Calculated properties

1. monoclinic S1 Se3 W2 (space group No. 8): rev-vdW-DF2 directionally averaged hole effective mass (harmonic mean) 0.864 m_e
2. B6 C3 S2 Se1, free-standing 2D crystal: LDA directionally averaged hole effective mass (harmonic mean) 0.387 m_e